{"compound": "amorphous oxide of Ga and Zn in the atomic ratio 1:5", "system": "Zn atom (bonded to 4 O at 1.93 to 2.01 Å), pristine, quenched model 6", "method": "r²SCAN with semicore states", "remark": "such values missed their lab check; a learned potential made the glass", "nuclear quadrupole coupling constant C_Q of ⁶⁷Zn [MHz]": -12.6}
{"compound": "vapor-phase conversion of Pt(CH2CHCH2)2 into PtH(CH2CHCH2)2(CH3O) via CH3OH oxidative addition", "method": "ωB97M-V//ωB97X-D3(BJ)", "remark": "this method missed its lab check on transition metals' reaction enthalpies; a species has a lower, rearranged form", "298 K reaction enthalpy [kJ/mol]": 116.8, "reaction Gibbs energy ΔrG at 100 °C and 1 bar [kJ/mol]": 178.0, "reaction Gibbs energy ΔrG at 200 °C and 1 bar [kJ/mol]": 194.7, "reaction Gibbs energy ΔrG at 300 °C and 1 bar [kJ/mol]": 211.2, "reaction Gibbs energy ΔrG at 400 °C and 1 bar [kJ/mol]": 227.7}